formula & symmetry & functional & remark & energy relative to the composition-weighted average of Nb$_5$Ir and Nb$_5$Co in their Cmmm forms [meV per atom] \\
\hline
intermetallic Nb$_{10}$CoIr & C2/m & DFT-PBEsol & doubtful: the cell and its end members may not have kept one structure & -1.304 \\